Simulation summary

r2SCAN molecular dynamics predicts that the recoil ejection of H from the surface of initially bare W(110), then modified (added H: 21.2 per nm²) (kick along the outward normal to the H atom, which has 2 H-W bonds to the surface and is outermost, 0.85 nm² cell at 0 K, one trajectory after a recoil of 2.985 eV) has a strongest attractive force pulling the hydrogen atom back towards the surface of 2.18 eV/Å, an outward z-displacement of H at max. force of 0.80 Å, an ejection angle from the surface normal as the H clears the surface of 19 degrees, a lateral translational energy of H upon detachment from the surface of 0.01 eV, an E_k(slab) when the H gets clear of the surface of 0.11 eV and a largest substrate-atom displacement u_max at the instant the emitted H gets clear of 0.36 Å.